Calculated properties

Calculations on Pd(001)/matlockite-structured LaOCl(001) with r2SCAN+rVV10 with HSE06 band edges yield an n-SBH of 2.19 eV. Calculations on Co3B on 4H-SiC(000-1) with r2SCAN with HSE06 band edges (remark: this method failed its lab check) yield an n-SBH of 1.18 eV and a p-SBH of 1.96 eV. Calculations on Fm-3m YB₁₂(110) on top of R-3 ZnPdF₆(01-12) with r2SCAN+rVV10 with HSE06 band edges (remark: this method failed a lab check: a barrier's change between two metals on one substrate) yield an n-SBH of 0.75 eV and a p-SBH of 3.16 eV. Calculations on I4/mmm WSi₂(001) on top of I-42d SiO₂(110) with r2SCAN+rVV10 with HSE06 band edges (remark: this method failed a lab check: a barrier's change between two metals on one substrate) yield an n-SBH of 3.29 eV and a p-SBH of 4.53 eV. As measured, WSi2 on SiO2 (amorphous) has a Schottky barrier for electrons of 3.9 eV (film, SiO2 electron affinity taken as 0.9 eV, C-V). Calculations on Fm-3m ScAs(100) on top of P2₁/m TiS₃(001) with r2SCAN+rVV10 with HSE06 band edges (remark: this method failed a lab check: a barrier's change between two metals on one substrate) yield an n-SBH of 0.20 eV and a p-SBH of 0.88 eV. With r2SCAN+rVV10 with HSE06 band edges, we obtain for Pm-3m YPd₃(100) on top of P6₃/m PrBr₃(10-11) (remark: this method failed a lab check: a barrier's change between two metals on one substrate; 4f levels left out) an n-SBH of 1.63 eV and a p-SBH of 2.68 eV. Calculations on P6/mmm ThIr₅(10-10) on top of P-1 HfZrO₄(101) [baddeleyite (-101)] with r2SCAN+rVV10 with HSE06 band edges (remark: this method failed a lab check: a barrier's change between two metals on one substrate) yield an n-SBH of 1.29 eV and a p-SBH of 4.07 eV. With r2SCAN+rVV10 with HSE06 band edges, we obtain for CuPd(110) on YVO4(100) (zircon structure) an n-SBH of 0.63 eV.